Task: estimate the r2SCAN+rVV10+SOC result for Ge4H8N2S2 [C2/c, no. 15].
Answer: orientationally averaged effective hole mass (harmonic average) 2.566 m₀

Task: estimate the r2SCAN result for C6H12Te2 [P-1, no. 2] (on the lattice of C6H12Se2) (remark: doubtful).
Answer: orientationally averaged effective hole mass (harmonic average) 2.960 m₀

Q: What does HSE06 give for pyrochlore-type lanthanum zirconium oxide (-2% biaxial strain in the (001) plane) (remark: doubtful)?
A: The orientationally averaged effective hole mass (harmonic average) is 0.798 m₀.

Task: estimate the r2SCAN result for Cs2PtBi2 [Cmcm] (on the lattice of Cs2PtSb2) (remark: doubtful).
Answer: orientationally averaged effective hole mass (harmonic average) 1.237 m₀

Task: estimate the r2SCAN result for ordered Cs2Mg0.5Cd0.5Sn [Cm, no. 8] (remark: doubtful).
Answer: orientationally averaged effective hole mass (harmonic average) 0.940 m₀

Task: estimate the PBEsol result for Ni2SiO4 (nickel(II) orthosilicate) [Fd-3m, no. 227] (-1.5% uniaxial strain along [111]) (remark: doubtful).
Answer: orientationally averaged effective hole mass (harmonic average) 1.460 m₀

Task: estimate the r2SCAN-L result for orthorhombic potassium niobium oxide (remark: doubtful).
Answer: orientationally averaged effective hole mass (harmonic average) 1.716 m₀

Task: estimate the LDA result for C6Cl2N2S4 [P21/c, no. 14] (at 2 GPa).
Answer: orientationally averaged effective hole mass (harmonic average) 2.000 m₀

Q: What does GFN1-xTB (tight binding) give for B6P5Sb [Cm, no. 8]?
A: The orientationally averaged effective hole mass (harmonic average) is 0.233 m₀.

Q: What does TASK give for TiNBr (titanium nitride bromide) [R-3m, no. 166] (+1.5% biaxial strain in the (0001) plane)?
A: The orientationally averaged effective hole mass (harmonic average) is 1.548 m₀.

Task: estimate the r2SCAN result for Y4GaAlN6 [C2/m] (on the lattice of Y4GaScN6).
Answer: orientationally averaged effective hole mass (harmonic average) 0.475 m₀

Q: What does WC give for ScInS2 [P63/mmc, no. 194]?
A: The orientationally averaged effective hole mass (harmonic average) is 0.287 m₀.

Task: estimate the vdW-DF-C09 result for Ga6P4SbAs [C222, no. 21].
Answer: orientationally averaged effective hole mass (harmonic average) 0.131 m₀

Q: What does rMGGAC give for Ga2Si2O7 [C2/m, no. 12]?
A: The orientationally averaged effective hole mass (harmonic average) is 1.718 m₀.

Q: What does HSE06 give for Ba2LaTaO6 [R-3, no. 148] (+1.5% uniaxial strain along [1-100]) (remark: doubtful)?
A: The orientationally averaged effective hole mass (harmonic average) is 1.602 m₀.

Q: What does rev-vdW-DF2 give for Li2TeBr6 [R-3, no. 148]?
A: The orientationally averaged effective hole mass (harmonic average) is 1.702 m₀, the Hill-averaged shear modulus G_H is 9.19 GPa, the polycrystalline Young's modulus (Hill) is 23.05 GPa, the C11 is 38.63 GPa and the C12 is 10.34 GPa.

Q: What does LDA give for α-BaZrP2O8 [C2/m, no. 12]?
A: The orientationally averaged effective hole mass (harmonic average) is 2.391 m₀.

Q: What does PBEsol give for KCNS [Pbcm] (remark: doubtful)?
A: The orientationally averaged effective hole mass (harmonic average) is 1.402 m₀.

Task: estimate the r2SCAN result for CdMnTe2 [Cm, no. 8] (+2% biaxial strain in the (001) plane, other dimensions held).
Answer: orientationally averaged effective hole mass (harmonic average) 0.368 m₀, largest local magnetic moment (spin contribution) 4.414 μ_B, strain energy 7.372 meV/atom and mean in-plane stress (negative in compression) 1.714 GPa

Task: estimate the r2SCAN+D3(BJ)-ATM result for C13H10N4O5 [C2] (-3% biaxial strain in the (010) plane).
Answer: orientationally averaged effective hole mass (harmonic average) 2.792 m₀, strain energy 2.234 meV/atom and mean in-plane stress (negative in compression) -1.379 GPa

Task: estimate the PBEsol result for Ba6MoWO12 [R-3] (-1% biaxial strain in the (10-10) plane) (remark: doubtful).
Answer: orientationally averaged effective hole mass (harmonic average) 3.673 m₀

Q: What does mBJ give for AgZnGaS3 [Cm, no. 8] (-1% biaxial strain in the (001) plane) (remark: doubtful)?
A: The orientationally averaged effective hole mass (harmonic average) is 1.390 m₀.

Q: What does TASK give for Ba2Al2O5 [P4/mmm, no. 123] (remark: doubtful)?
A: The orientationally averaged effective hole mass (harmonic average) is 0.840 m₀.

Task: estimate the SCAN result for Li2BaCrO4 [I-42m, no. 121].
Answer: orientationally averaged effective hole mass (harmonic average) 2.293 m₀ and largest local magnetic moment (spin contribution) 1.792 μ_B

Task: estimate the AK13 result for tetragonal hafnium dioxide (+0.8% uniaxial strain along [110]) (remark: doubtful).
Answer: orientationally averaged effective hole mass (harmonic average) 1.770 m₀

Q: What does mBJ give for Sr2PI [R-3m, no. 166] (remark: doubtful)?
A: The orientationally averaged effective hole mass (harmonic average) is 1.133 m₀.

Task: estimate the LDA result for GeH3Cl [Cmc21] (remark: doubtful).
Answer: orientationally averaged effective hole mass (harmonic average) 1.542 m₀

Q: What does PBEsol give for BaAl2GeO6 [R-3, no. 148]?
A: The orientationally averaged effective hole mass (harmonic average) is 1.878 m₀.

Q: What does PBEsol give for Li3NbS2Se2 [Cmm2, no. 35] (+0.8% biaxial strain in the (100) plane) (remark: doubtful)?
A: The orientationally averaged effective hole mass (harmonic average) is 1.775 m₀.

Task: estimate the GLLB-SC result for CsRbK2Sr4Bi4 [I4mm] (+0.8% biaxial strain in the (001) plane).
Answer: orientationally averaged effective hole mass (harmonic average) 0.989 m₀

Q: What does HSE06 give for RbGdSeS [P2/m, no. 10]?
A: The orientationally averaged effective hole mass (harmonic average) is 0.460 m₀, the Hill-averaged shear modulus G_H is 24.78 GPa, the polycrystalline Young's modulus (Hill) is 61.50 GPa, the largest local magnetic moment (spin contribution) is 7.026 μ_B, the Poisson's ratio (Voigt–Reuss–Hill average) is 0.241 and the v_L (polycrystal) is 3.843 km s⁻¹.

Q: What does TASK give for KTaO2 [R3m]?
A: The orientationally averaged effective hole mass (harmonic average) is 0.613 m₀.